Computed values

Fe₂Pd (#139), in the unit cell of Fe₂Ni
functional: GGA-PBEsol
mean NN distance: 2.350 Å
average Pd-site bond length (12 nearest neighbors): 2.562 Å

ScIn3O6 (R3)
functional: DFT-LDA
theoretical smallest valence-to-conduction band gap at the same k-point: 1.939 eV